First-principles data

r²SCAN gives the (0 1 0) facet of Nb₂VSn (Ama2, no. 40) (11.0 Å film) a specific surface energy of 2.1 J/m2.
PBEsol predicts that HfZr₂N₃ (Immm, no. 71) has a volume of 12 Å³/atom.
PET-OMat-S (machine-learned potential) predicts that a neutral Cu interstitial in Pb3SSeTe (P3m1) (24-atom cell, from the pure elements) has a formation energy of 0.8 eV.
PBE predicts that the point defect Ge_In in InAl₂P₃ (I4̄m2, no. 119) (1 in 5) (remark: doubtful: the moment doesn't fit the electron count, so bands are partly filled on this k-mesh) has a net spin magnetic moment per cell of 0.795 μB and a largest on-site spin moment of 0.095 μB.
PBEsol predicts that the point defect v_In⁰ (site 3 of 4) in Sc₃In₄GaBAl₃N₁₂ (P3, no. 143) (24-atom cell) has a net spin magnetic moment per cell of 3.004 μB and a largest on-site spin moment of 0.547 μB.
PBE predicts that the (1 0 0) facet of platinum dibismuthide (PtBi₂) (I4/mmm, no. 139) (5.1 Å film) has a specific surface energy of 0.6 J/m2.
PBEsol gives LaMg₄ (Fmmm, no. 69) a unit-cell edge length a of 6.267 Å, a unit-cell edge length b of 6.297 Å, a lattice constant c of 13.65 Å, a ρ of 2.911 g/cm3, a ⟨dNN⟩ of 3.019 Å and a mean bond length at the Mg site for 5-fold coordination of 2.984 Å.
LDA gives a (100) film of cobalt aluminide (CoAl) (about 8 Å thick (on the ordered crystal's own axes)) a DOS near EF (about ±0.2 eV) of 1.097 states/eV per atom, a degree of spin polarisation around EF of -32.56 % and a largest on-site spin moment of 0.863 μB.
vdW-DF predicts that the (112̄0) facet of ordered Ga₀.₅Al₀.₅N (P3m1, no. 156) (7.9 Å film) has a CBM depth below vacuum of 3.5 eV.
r²SCAN gives the point defect O_N in Ti₂NBr (P6̄m2, no. 187) (under -1% of biaxial strain in the (0001) plane (on the ordered crystal's own axes), 1 in 9) a substitutional energy of -1.7 eV.
PBE gives a sheet of SnPtS₄ (P2/m, no. 10) (3 layers) a CBM depth below vacuum of 4.9 eV.
PBE predicts that Ge substituting for Sn in Cu2ZnSnS4 (I-4) (1 in 4) has a substitutional energy of 0.1 eV.
revPBE gives the (11-20) surface of sudburyite (PdSb) (P63/mmc) (8.1 Å film) (remark: doubtful: it includes the strain energy of another functional's geometry) a specific surface energy of 0.6 J/m2.
PBE gives Sn3Ge (P-4m2) a volume of 33 Å³/atom.
PBE+D3(BJ) predicts that CrMn₂O₆ (Cmce, no. 64) has a volume of 11 Å³/atom.
PBE gives the (1 0 0) facet of Ni₂InSb (Pmn2₁, no. 31) (3.8 Å film) a DOS near EF (about ±0.2 eV) of 1.023 states/eV per atom.
PW91 gives Nb₃CN₂ (P6̄m2, no. 187) a DOS near EF (about ±0.4 eV) of 0.385 states/eV per atom.
r2SCAN+SOC gives the (0 1 0) facet of ordered Zr₀.₅Ti₀.₅Si (Pmn2₁, no. 31) (6.7 Å film) (remark: doubtful: it includes the strain energy of another functional's geometry) a specific surface energy of 2.5 J/m2.
PBE gives Hf substituting for Ti in TiS (P-6m2) (1 in 18) a DOS near EF (about ±0.4 eV) of 0.339 states/eV per atom.
PBE predicts that ordered Ga₀.₅Al₀.₅As (Pmn2₁, no. 31) has a formation energy per atom of -0.4 eV atom⁻¹.
HSE06@PBE gives the (100) surface of GeSiO4 (P-421m) (6.5 Å film) a CBM depth below vacuum of 5.2 eV.
PBEsol gives a sheet of In2Ga2Se3Te (remark: doubtful) an E_vac − E_VBM of 5.3 eV.
PET-OMAD-S (machine-learned potential) predicts that the point defect Sb_Ge (site 1 of 2) in ordered Ge₁.₅Sn₁.₅N₄ (C2, no. 5) (1 in 6) has a substitutional energy of 2.2 eV.
SevenNet-l3i5 (machine-learned potential) predicts that Hf substituting for In in rock-salt InN (Fm-3m) (1 in 16) has a substitutional energy of -4.1 eV.